Computed values

r²SCAN run on C on Si's site near the interface of SiO2 on the polar faces of 4H-SiC (model 3), 6.4 Å into the 4H-SiC from interface 2, the C face, (000-1), of 4H-SiC against SiO2, at a site bonded to 4 C (remark: one site in one model; shallow levels aren't counted) finished: stable charge state across the 4H-SiC band gap = 0.00 e